Computed values

1. CrSb [P6_3/mmc], on the lattice of CrAs: LDA magnetic moment 0.88 μB/atom
2. Cr2SbTe [P-6m2], +2.4% biaxial strain in the (0001) plane: LDA magnetic moment 1.64 μB/atom
3. ordered Cd0.5Zn0.5Mn2O4 [F222], +3% biaxial strain in the (001) plane: PBEsol magnetic moment 0.00 μB/atom
4. ZrNbTi2O8 [C222], +1.6% biaxial strain in the (010) plane: LDA magnetic moment 0.00 μB/atom
5. MnTe2 [Fd-3m]: PBE+rVV10L magnetic moment 0.99 μB/atom
6. NiClI [R3m], at 1 GPa: r2SCAN magnetic moment 0.67 μB/atom
7. AuCo4In3 [P-6m2], at 7.5 GPa: PBE magnetic moment 0.82 μB/atom
8. Lu2Fe2O5 [Pbam]: r2SCAN magnetic moment 0.00 μB/atom
9. NiBNP [P-6m2], on the lattice of FeBNP: rev-vdW-DF2 magnetic moment 0.00 μB/atom
10. Mn2Ag4GaSi [R-3m]: LDA magnetic moment 1.01 μB/atom
11. rock-salt CoO [Fm-3m]: vdW-DF-cx (remark: not the ground state) magnetic moment 1.28 μB/atom
12. ordered Ta0.5Nb0.5Co2 [F-43m], spins alternating (001) planes: PBEsol magnetic moment 0.00 μB/atom
13. Fe3CoMnNi [P4mm], +3.6% shear strain between [001] and [110]: WC (remark: doubtful) magnetic moment 0.89 μB/atom
14. Fe2Ni [Cmme]: WC magnetic moment 1.66 μB/atom
15. Sr2Cu2VF12 [P-1]: PBE+U magnetic moment 0.06 μB/atom
16. Ba3Mn2O8 [R-3m], +1.5% uniaxial strain along [0001]: PBEsol magnetic moment 0.31 μB/atom
17. Na2Ti3Cl8 [R-3m]: LDA magnetic moment 0.47 μB/atom
18. MnFe2Ni5 [C222], +2% biaxial strain in the (001) plane: PBEsol magnetic moment 1.46 μB/atom
19. Mg3MnZn2O6 [P3m1]: PBEsol (remark: not the ground state) magnetic moment 0.41 μB/atom
20. EuIn2Si2 [P4mm]: WC magnetic moment 1.37 μB/atom
21. LiMnO2 [P2/c], at 6 GPa: revPBE magnetic moment 0.00 μB/atom
22. Cr3SnP [P-421m]: LDA (remark: doubtful) magnetic moment 0.18 μB/atom
23. CdMnS2 [P3m1], on the lattice of CdMnSe2: r2SCAN+rVV10 magnetic moment 1.25 μB/atom
24. MnSiN2 [Pna2_1]: revPBE magnetic moment 0.00 μB/atom